At the HSE level, monoclinic NiMoFe2Ta2 (space group C2/m) shows a calculated band gap of 0.00 eV.